Q: What does HSE06+D3 give for NaCN₄H₃O in Pmma, orthorhombic (remark: doubtful)?
A: The hole effective mass (harmonic mean over directions) is 1.686 m₀.

Q: What does DFT (r2SCAN) give for W2S2SeTe in Cm?
A: The hole effective mass (harmonic mean over directions) is 0.933 m₀.